First-principles data

At the r²SCAN level, CoNbSi (space group #216) (+4.5% uniaxial strain along [111]) shows an a-axis lattice constant of 5.639 Å, a density ρ of 6.679 g/cm^3, a ⟨dNN⟩ of 2.412 Å, a minimum first-shell coordination distance d_min of Si of 2.409 Å, a longest Si bond length in the first coordination shell of 2.538 Å and an average transverse strain of -1.132 %.
At the r²SCAN level, PtTi2Si2 (space group #12) shows an a-axis lattice constant of 6.430 Å, a lattice parameter b of 7.628 Å, a c of 3.752 Å, a density ρ of 7.713 g/cm^3, a ⟨dNN⟩ of 2.459 Å and a mean bond length at the Pt site for 4-fold coordination of 2.382 Å.
At the r2SCAN+D3(BJ) level, ZnBr2 (space group P42/nmc) shows an a-axis lattice constant of 3.844 Å, a c of 11.50 Å, a density ρ of 4.400 g/cm^3, a ⟨dNN⟩ of 2.419 Å and a mean bond length at the Br site for 2-fold coordination of 2.419 Å. As measured, it has a = 3.87, c = 11.4 Å (HgI2 type (C13), tetragonal). As measured, ZnBr2 (rhombic) has a density of 4.201 g/cm³ (298 K).
At the r2SCAN+D3(BJ) level, Sn2HfTe6 (space group #164) (+1% biaxial strain in the (0001) plane) shows an a-axis lattice constant of 4.104 Å, a c of 20.05 Å, a density ρ of 6.709 g/cm^3, a ⟨dNN⟩ of 2.934 Å, a minimum first-shell coordination distance d_min of Te of 2.909 Å and a longest Te bond length in the first coordination shell of 2.948 Å.
According to r²SCAN, WMgSrBaO6 (space group #216) (at 2.5 GPa) has an a-axis lattice constant of 7.977 Å, a density ρ of 6.923 g/cm^3, a ⟨dNN⟩ of 2.118 Å, a minimum first-shell coordination distance d_min of Mg of 2.063 Å, a longest Mg bond length in the first coordination shell of 2.063 Å and a volumetric strain of -1.680 %.
At the HSE level, ScYSrTe4 (space group #10) (+2.4% biaxial strain in the (001) plane) shows an a-axis lattice constant of 7.630 Å, a lattice parameter b of 4.461 Å, a c of 7.968 Å, a density ρ of 4.697 g/cm^3, a ⟨dNN⟩ of 3.046 Å and a minimum first-shell coordination distance d_min of Y of 3.047 Å.
According to r²SCAN, D022 Pd3V (space group #139) (+2% biaxial strain in the (001) plane) has an a-axis lattice constant of 3.933 Å, a c of 7.621 Å, a density ρ of 10.43 g/cm^3, a ⟨dNN⟩ of 2.738 Å, a minimum first-shell coordination distance d_min of V of 2.738 Å and a longest V bond length in the first coordination shell of 2.781 Å. Measurements on unstrained Pd3V (D022, I4/mmm) find a = 3.847, c = 7.753 Å.
At the r²SCAN level, CuTaGe2 (space group #129) shows an a-axis lattice constant of 3.671 Å, a c of 8.940 Å, a density ρ of 10.74 g/cm^3 and a ⟨dNN⟩ of 2.560 Å.